{"compound": "hydroxylated (1-102)-oriented α-Al2O3 slab with 4.1 singly coordinated and 4.1 bridging OH groups per nm²", "system": "surface Al atom (bonded to 5 O, and to O of the adsorbate; 1.7 Å below the adsorbate-free surface's top heavy atom) beside intact adsorbed acetic acid, θ = 0.82 nm⁻²", "method": "r2SCAN ΔSCF on r2SCAN+rVV10 geometries", "remark": "its calibration, in a metal, may not carry over; a bond of the surface opens", "Al 2p3/2 core-level binding energy (CLBE, from the surface's pre-adsorption vacuum level, aligned to one measured peak) [eV]": 78.93}